Calculated properties

formula & symmetry & case & functional & isomer shift (IS) at the Sn site relative to CaSnO3 or SnO2 [mm/s] & Sn Mössbauer ΔE_Q [mm/s] & principal EFG component V_zz at the Sn site [×10²¹ V/m²] & Sn quadrupolar asymmetry parameter η_Q \\
\hline
AuInSe3Sn & Cmcm, No. 63 & 119Sn Mössbauer effect & r2SCAN+rVV10 & 3.21 & -1.42 & 16.6 & 0.47 \\